Compound & Case & Theory & Remark & Work function of the unfunctionalized surface [eV] \\
\hline
clean Mo(110) & ordered monolayer of the carboxylic acid C12H24O2 (R-COOH → RCOO* + ½ H2, R = undecyl), 2-molecule cell, 4.09 molecules/nm² & rev-vdW-DF2 & not checked against measurements & 4.84 \\
clean Ir(111) & ordered monolayer of the thiol C18H38S (R-SH → RS* + ½ H2, R = octadecyl), 1-molecule cell, 3.93 molecules/nm² & BEEF-vdW on rev-vdW-DF2 geometries & not checked against measurements & 5.71 \\
clean Ru(0001) & ordered monolayer of the carboxylic acid C12H24O2 (R-COOH → RCOO* + ½ H2, R = undecyl), 2-molecule cell, 4.54 molecules/nm² & optB88-vdW on rev-vdW-DF2 geometries & not checked against measurements; noisy by about 0.05 eV & 5.32 \\
clean Au(111) & ordered monolayer of the thiol C8H18S (R-SH → RS* + ½ H2, R = octyl), 1-molecule cell, 4.58 molecules/nm² & r2SCAN+rVV10 on rev-vdW-DF2 geometries & not checked against measurements; without the herringbone reconstruction & 5.25 \\
clean W(110) & ordered monolayer of the phosphonic acid C10H6F17O3P (R-PO(OH)2 → RPO3H* + ½ H2, R = 1H,1H,2H,2H-perfluorodecyl), 1-molecule cell, 3.54 molecules/nm² & optB88-vdW on rev-vdW-DF2 geometries & not checked against measurements; noisy by about 0.05 eV & 5.05 \\
bare Cu(111) & ordered monolayer of the thiol C8H18S (R-SH → RS* + ½ H2, R = octyl), 4.55 molecules per nm², 1 per cell & r2SCAN+rVV10 on rev-vdW-DF2 geometries & not checked against measurements & 4.94 \\
clean Ag(111) & ordered monolayer of the thiol C11H24S (R-SH → RS* + ½ H2, R = undecyl), 2-molecule cell, 5.56 molecules/nm² & r2SCAN+rVV10 on rev-vdW-DF2 geometries & not checked against measurements & 4.53 \\